Simulation summary

sapphire (Al2O3), As atom occupying an Al lattice site (As_Al), defect charge -3, electron spin 1/2, point symmetry ~C1 | r2SCAN on HSE06 geometries (remark: this charge is never the stable one) | total aluminum spin population 0.08 electrons | total arsenic spin population 0.52 electrons | total oxygen spin population 0.40 electrons